Relaxed structures from a DFT study of Ta at the Σ9 (114)[1-10] symmetric tilt grain boundary in fcc Rh

They can include metastable forms and reference structures, such as a clean host or a free molecule. Learned potentials proposed many of the starting structures, and made any amorphous part.

A slab (Rh215Ta, net moment 2.5 μB), relaxed in r2SCAN with the first 32 atoms held:
216
Lattice="10.7498 0 0 5.3749 11.4019 0 0 0 37.09" pbc="T T F"
Rh 3.36 7.096 17.914
Rh 6.048 7.096 17.914
Rh 8.735 7.096 17.914
Rh 11.423 7.096 17.914
Rh 2.017 0.627 18.522
Rh 4.704 0.627 18.522
Rh 7.391 0.627 18.522
Rh 10.079 0.627 18.522
Rh 4.704 5.004 19.015
Rh 7.391 5.004 19.015
Rh 10.079 5.004 19.015
Rh 12.767 5.004 19.015
Rh 4.704 8.548 19.587
Rh 7.391 8.548 19.587
Rh 10.079 8.548 19.587
Rh 12.767 8.548 19.587
Rh 3.36 2.859 19.709
Rh 6.048 2.859 19.709
Rh 8.735 2.859 19.709
Rh 11.423 2.859 19.709
Rh 6.048 10.693 20.263
Rh 8.735 10.693 20.263
Rh 11.423 10.693 20.263
Rh 14.11 10.693 20.263
Rh 3.36 6.315 20.772
Rh 6.048 6.315 20.772
Rh 8.735 6.315 20.772
Rh 11.423 6.315 20.772
Rh 2.017 1.376 21.355
Rh 4.704 1.376 21.355
Rh 7.391 1.376 21.355
Rh 10.079 1.376 21.355
Rh 3.361 5.916 6.491
Rh 6.038 5.886 6.481
Rh 8.736 5.912 6.478
Rh 11.434 5.887 6.48
Rh 3.36 3.219 7.378
Rh 6.035 3.176 7.36
Rh 8.735 3.215 7.374
Rh 11.436 3.176 7.361
Rh 7.395 7.879 7.649
Rh 10.075 7.879 7.649
Rh 4.696 7.852 7.683
Rh 12.774 7.852 7.683
Rh 2.009 0.888 7.947
Rh 4.711 0.889 7.946
Rh 7.396 0.876 7.955
Rh 10.073 0.876 7.955
Rh 4.706 5.314 8.578
Rh 7.396 5.325 8.577
Rh 10.076 5.325 8.576
Rh 12.766 5.314 8.578
Rh 6.054 9.909 8.873
Rh 8.736 9.932 8.892
Rh 11.417 9.909 8.873
Rh 14.111 9.889 8.895
Rh 2.014 2.859 9.572
Rh 4.708 2.859 9.572
Rh 7.39 2.854 9.566
Rh 10.082 2.855 9.567
Ta 8.736 7.333 9.809
Rh 6.053 7.316 9.887
Rh 11.419 7.316 9.886
Rh 14.111 7.309 9.897
Rh 2.014 0.309 10.412
Rh 4.707 0.309 10.412
Rh 7.392 0.3 10.412
Rh 10.079 0.301 10.413
Rh 3.361 4.781 10.808
Rh 6.053 4.778 10.807
Rh 8.736 4.782 10.806
Rh 11.419 4.778 10.807
Rh 4.711 9.208 11.213
Rh 7.399 9.204 11.2
Rh 10.073 9.203 11.2
Rh 12.761 9.208 11.213
Rh 3.361 2.215 11.745
Rh 6.051 2.224 11.749
Rh 11.42 2.225 11.748
Rh 8.736 2.196 11.752
Rh 4.708 6.692 12.115
Rh 7.395 6.69 12.118
Rh 10.076 6.689 12.118
Rh 12.763 6.692 12.115
Rh 6.035 11.097 12.649
Rh 8.736 11.076 12.627
Rh 11.436 11.097 12.648
Rh 14.111 11.077 12.635
Rh 2.014 4.148 13.037
Rh 4.707 4.148 13.038
Rh 7.396 4.15 13.035
Rh 10.075 4.15 13.035
Rh 6.049 8.592 13.496
Rh 8.735 8.587 13.493
Rh 11.422 8.592 13.496
Rh 14.11 8.593 13.494
Rh 2.019 1.56 13.975
Rh 4.702 1.56 13.974
Rh 7.39 1.557 13.977
Rh 10.081 1.557 13.977
Rh 3.36 6.079 14.348
Rh 8.735 6.078 14.349
Rh 6.033 6.077 14.366
Rh 11.437 6.077 14.366
Rh 7.392 10.458 14.937
Rh 10.08 10.458 14.937
Rh 12.768 10.458 14.948
Rh 15.453 10.458 14.948
Rh 3.361 3.475 15.216
Rh 6.049 3.475 15.217
Rh 8.735 3.472 15.21
Rh 11.422 3.475 15.217
Rh 4.703 7.99 15.782
Rh 7.391 7.986 15.777
Rh 10.079 7.986 15.777
Rh 12.768 7.991 15.782
Rh 0.675 0.942 16.235
Rh 3.361 0.941 16.232
Rh 6.046 0.942 16.235
Rh 8.735 0.944 16.235
Rh 4.706 5.37 16.478
Rh 7.391 5.366 16.481
Rh 10.078 5.366 16.481
Rh 12.763 5.37 16.478
Rh 2.017 2.934 17.415
Rh 4.704 2.934 17.415
Rh 7.392 2.933 17.415
Rh 10.079 2.933 17.415
Rh 6.047 9.837 17.381
Rh 8.735 9.834 17.381
Rh 11.423 9.837 17.381
Rh 14.11 9.838 17.386
Rh 2.016 4.139 21.919
Rh 4.703 4.139 21.919
Rh 7.391 4.139 21.918
Rh 10.078 4.139 21.918
Rh 6.048 8.629 21.876
Rh 8.735 8.628 21.876
Rh 11.423 8.629 21.876
Rh 14.11 8.628 21.876
Rh 6.047 11.061 22.809
Rh 8.735 11.062 22.809
Rh 11.422 11.061 22.809
Rh 14.109 11.061 22.809
Rh 4.704 6.648 23.067
Rh 7.391 6.648 23.067
Rh 10.079 6.648 23.067
Rh 12.766 6.648 23.067
Rh 3.36 2.279 23.474
Rh 6.048 2.279 23.474
Rh 8.735 2.279 23.474
Rh 11.422 2.279 23.474
Rh 4.704 9.17 24.077
Rh 7.391 9.169 24.077
Rh 10.079 9.169 24.077
Rh 12.766 9.169 24.077
Rh 3.361 4.753 24.351
Rh 6.048 4.753 24.351
Rh 8.735 4.753 24.351
Rh 11.423 4.753 24.351
Rh 2.016 0.363 24.935
Rh 4.704 0.363 24.935
Rh 7.391 0.363 24.935
Rh 10.079 0.363 24.935
Rh 6.048 7.27 25.341
Rh 8.735 7.27 25.341
Rh 11.422 7.27 25.341
Rh 14.11 7.27 25.341
Rh 2.016 2.875 25.753
Rh 4.704 2.875 25.753
Rh 7.391 2.875 25.753
Rh 10.079 2.875 25.753
Rh 6.047 9.843 26.273
Rh 8.735 9.843 26.273
Rh 11.422 9.843 26.273
Rh 14.11 9.843 26.273
Rh 4.704 5.375 26.63
Rh 7.391 5.375 26.63
Rh 10.078 5.375 26.63
Rh 12.766 5.375 26.63
Rh 0.673 0.959 27.148
Rh 3.36 0.959 27.148
Rh 6.048 0.959 27.149
Rh 8.735 0.959 27.149
Rh 4.703 7.888 27.569
Rh 7.39 7.888 27.569
Rh 10.078 7.888 27.569
Rh 12.765 7.888 27.569
Rh 3.36 3.464 27.985
Rh 6.047 3.464 27.985
Rh 8.735 3.464 27.985
Rh 11.422 3.464 27.985
Rh 7.392 10.46 28.475
Rh 10.079 10.46 28.475
Rh 12.767 10.46 28.475
Rh 15.454 10.46 28.475
Rh 3.36 6.038 28.926
Rh 6.048 6.038 28.926
Rh 8.735 6.038 28.926
Rh 11.423 6.038 28.926
Rh 2.017 1.624 29.428
Rh 4.705 1.624 29.428
Rh 7.392 1.624 29.429
Rh 10.079 1.624 29.429
Rh 6.048 8.568 29.726
Rh 8.736 8.568 29.726
Rh 11.423 8.568 29.726
Rh 14.11 8.568 29.726
Rh 2.017 4.143 30.104
Rh 4.704 4.143 30.104
Rh 7.391 4.143 30.104
Rh 10.079 4.143 30.104
Rh 6.048 11.108 30.591
Rh 8.735 11.108 30.591
Rh 11.423 11.108 30.591
Rh 14.11 11.108 30.591

A slab (Rh215Ta, net moment 4 μB), relaxed in r2SCAN with the first 32 atoms held:
216
Lattice="10.7498 0 0 5.3749 11.4019 0 0 0 37.09" pbc="T T F"
Rh 3.36 7.096 17.914
Rh 6.048 7.096 17.914
Rh 8.735 7.096 17.914
Rh 11.423 7.096 17.914
Rh 2.017 0.627 18.522
Rh 4.704 0.627 18.522
Rh 7.391 0.627 18.522
Rh 10.079 0.627 18.522
Rh 4.704 5.004 19.015
Rh 7.391 5.004 19.015
Rh 10.079 5.004 19.015
Rh 12.767 5.004 19.015
Rh 4.704 8.548 19.587
Rh 7.391 8.548 19.587
Rh 10.079 8.548 19.587
Rh 12.767 8.548 19.587
Rh 3.36 2.859 19.709
Rh 6.048 2.859 19.709
Rh 8.735 2.859 19.709
Rh 11.423 2.859 19.709
Rh 6.048 10.693 20.263
Rh 8.735 10.693 20.263
Rh 11.423 10.693 20.263
Rh 14.11 10.693 20.263
Rh 3.36 6.315 20.772
Rh 6.048 6.315 20.772
Rh 8.735 6.315 20.772
Rh 11.423 6.315 20.772
Rh 2.017 1.376 21.355
Rh 4.704 1.376 21.355
Rh 7.391 1.376 21.355
Rh 10.079 1.376 21.355
Rh 3.361 5.95 6.502
Rh 6.049 5.95 6.502
Rh 8.736 5.95 6.502
Rh 11.424 5.95 6.502
Rh 3.361 3.237 7.385
Rh 6.048 3.237 7.385
Rh 8.736 3.237 7.385
Rh 11.423 3.237 7.385
Rh 4.704 7.886 7.699
Rh 7.392 7.886 7.699
Rh 10.079 7.886 7.699
Rh 12.767 7.886 7.699
Rh 2.017 0.885 7.957
Rh 4.705 0.885 7.957
Rh 7.392 0.885 7.957
Rh 10.08 0.885 7.957
Rh 4.705 5.326 8.583
Rh 7.393 5.326 8.583
Rh 10.08 5.326 8.583
Rh 12.767 5.326 8.583
Rh 6.049 9.923 8.887
Rh 8.736 9.923 8.887
Rh 11.424 9.923 8.887
Rh 14.111 9.923 8.887
Rh 2.017 2.855 9.574
Rh 4.705 2.855 9.574
Rh 7.392 2.855 9.574
Rh 10.08 2.855 9.574
Rh 6.049 7.319 9.9
Rh 8.736 7.319 9.9
Rh 11.424 7.319 9.9
Rh 14.111 7.319 9.9
Rh 2.017 0.311 10.417
Rh 4.705 0.311 10.417
Rh 7.392 0.311 10.417
Rh 10.08 0.311 10.417
Rh 3.361 4.777 10.812
Rh 6.048 4.777 10.812
Rh 8.736 4.777 10.812
Rh 11.423 4.777 10.812
Rh 4.705 9.212 11.218
Rh 7.393 9.212 11.218
Rh 10.08 9.212 11.218
Rh 12.768 9.212 11.218
Rh 3.361 2.224 11.754
Rh 6.048 2.224 11.754
Rh 8.736 2.224 11.754
Rh 11.423 2.224 11.754
Rh 4.705 6.691 12.12
Rh 7.392 6.691 12.12
Rh 10.079 6.691 12.12
Rh 12.767 6.691 12.12
Rh 6.048 11.081 12.634
Rh 8.736 11.081 12.634
Rh 11.423 11.081 12.634
Rh 14.111 11.081 12.634
Rh 2.017 4.15 13.041
Rh 4.705 4.15 13.041
Rh 7.392 4.15 13.041
Rh 10.08 4.15 13.041
Rh 6.049 8.593 13.504
Rh 8.736 8.593 13.504
Rh 11.423 8.593 13.504
Rh 14.111 8.593 13.504
Rh 2.017 1.559 13.976
Rh 4.704 1.559 13.976
Rh 7.392 1.559 13.976
Rh 10.079 1.559 13.976
Rh 3.36 6.081 14.352
Rh 6.048 6.081 14.352
Rh 8.735 6.081 14.352
Rh 11.423 6.082 14.352
Rh 7.393 10.46 14.945
Rh 10.08 10.46 14.945
Rh 12.768 10.461 14.944
Rh 15.455 10.46 14.945
Rh 3.361 3.477 15.218
Rh 6.048 3.477 15.218
Rh 8.736 3.477 15.218
Rh 11.423 3.477 15.218
Rh 4.704 7.989 15.783
Rh 7.392 7.989 15.783
Rh 10.079 7.989 15.783
Rh 12.766 7.989 15.783
Rh 0.673 0.944 16.234
Rh 3.361 0.944 16.234
Rh 6.048 0.944 16.234
Rh 8.735 0.944 16.234
Rh 4.704 5.369 16.479
Rh 7.391 5.368 16.479
Rh 10.079 5.369 16.479
Rh 12.766 5.368 16.479
Rh 2.017 2.935 17.415
Rh 4.705 2.935 17.415
Rh 7.392 2.935 17.415
Rh 10.08 2.935 17.415
Rh 6.047 9.838 17.382
Rh 8.736 9.838 17.382
Rh 11.422 9.837 17.382
Rh 14.11 9.837 17.383
Rh 2.016 4.143 21.915
Rh 4.705 4.139 21.912
Rh 7.391 4.138 21.917
Rh 10.077 4.138 21.911
Rh 6.047 8.632 21.877
Rh 8.737 8.632 21.878
Rh 11.425 8.63 21.875
Rh 14.109 8.63 21.875
Rh 6.047 11.065 22.812
Rh 8.735 11.065 22.812
Rh 11.424 11.061 22.813
Rh 14.107 11.061 22.813
Rh 4.701 6.648 23.066
Rh 10.082 6.648 23.066
Rh 12.766 6.648 23.074
Rh 7.391 6.651 23.068
Rh 3.359 2.278 23.469
Rh 6.048 2.278 23.477
Rh 8.735 2.278 23.477
Rh 11.423 2.278 23.469
Rh 4.713 9.162 24.063
Rh 7.391 9.171 24.08
Rh 10.07 9.162 24.063
Rh 12.766 9.17 24.084
Rh 3.364 4.751 24.344
Rh 6.051 4.756 24.344
Rh 8.733 4.756 24.345
Rh 11.419 4.751 24.344
Rh 2.016 0.366 24.939
Rh 4.71 0.367 24.941
Rh 7.391 0.364 24.946
Rh 10.073 0.366 24.942
Rh 6.045 7.274 25.343
Rh 8.738 7.273 25.343
Rh 11.424 7.272 25.347
Rh 14.109 7.272 25.347
Rh 2.017 2.866 25.749
Rh 4.699 2.892 25.739
Rh 10.084 2.892 25.739
Rh 7.391 2.873 25.757
Rh 6.045 9.849 26.276
Rh 8.738 9.849 26.276
Rh 14.104 9.85 26.277
Rh 11.429 9.851 26.277
Rh 12.766 5.348 26.606
Rh 4.706 5.381 26.63
Rh 7.391 5.375 26.627
Rh 10.077 5.381 26.63
Rh 0.667 0.959 27.148
Rh 3.365 0.959 27.148
Rh 6.059 0.953 27.171
Rh 8.723 0.953 27.171
Rh 4.696 7.901 27.575
Rh 7.391 7.901 27.562
Rh 10.085 7.901 27.575
Rh 12.765 7.899 27.581
Rh 3.365 3.46 27.978
Rh 6.05 3.469 27.986
Rh 8.733 3.469 27.986
Rh 11.417 3.46 27.979
Rh 7.392 10.469 28.476
Rh 10.086 10.464 28.492
Rh 15.447 10.465 28.492
Ta 12.767 10.408 28.595
Rh 3.353 6.022 28.902
Rh 11.431 6.022 28.901
Rh 6.043 6.056 28.926
Rh 8.74 6.056 28.927
Rh 2.017 1.623 29.415
Rh 4.709 1.625 29.425
Rh 10.075 1.624 29.425
Rh 7.392 1.635 29.451
Rh 6.065 8.572 29.729
Rh 8.719 8.572 29.729
Rh 11.402 8.532 29.768
Rh 14.132 8.533 29.769
Rh 2.017 4.137 30.098
Rh 4.706 4.152 30.098
Rh 7.392 4.194 30.098
Rh 10.077 4.152 30.098
Rh 6.064 11.105 30.596
Rh 8.72 11.106 30.596
Rh 11.41 11.128 30.64
Rh 14.123 11.128 30.64
